Simulation summary

When a thin (100)-oriented layer of Cu3Sb (tricopper antimonide) (thickness: approx. 9 Å) is calculated with optB88-vdW, the density of states within about 0.2 eV of the Fermi level is 0.251 states/eV per atom.

When YGa3 (P63/mmc) is calculated with GGA-PBE (remark: doubtful), the density of states within about 0.2 eV of the Fermi level is 0.236 states/eV per atom.

We ran DFT-LDA on a thin (11-20)-oriented layer of HfSn (t ≈ 8 Å, outermost Hf atoms replaced with Rh) and found that its density of states within about 0.2 eV of the Fermi level is 0.597 states/eV per atom.

We ran DFT-LDA on the (100) surface of Sc3CoC4 (Immm) (8.5 Å film) and found that its density of states within about 0.2 eV of the Fermi level is 0.618 states/eV per atom.

When FeNi2 (I4/mmm) is calculated with GGA-PBE, the density of states within about 0.2 eV of the Fermi level is 0.814 states/eV per atom, the mean Fermi velocity is 3.706 10⁵ m/s, the spin polarisation near the Fermi level is -57.23 % and the largest spin moment on one atom is 2.661 μB.

When the (010) surface of RbCuBr3 (Pbcn) (6.1 Å film) is calculated with DFT-LDA (remark: not the ground state), the density of states within about 0.2 eV of the Fermi level is 0.862 states/eV per atom and the largest spin moment on one atom is 0.000 μB.

We ran GGA-PBE on the (110) surface of Fe2RuPb (Fm-3m) (8.7 Å film) and found that its density of states within about 0.2 eV of the Fermi level is 1.145 states/eV per atom, its spin polarisation near the Fermi level is -19.28 % and its largest spin moment on one atom is 2.570 μB.

When the (11-20) surface of TiW3Al2C2 (P3m1) (7.5 Å film) is calculated with GGA-PBE, the density of states within about 0.2 eV of the Fermi level is 0.603 states/eV per atom.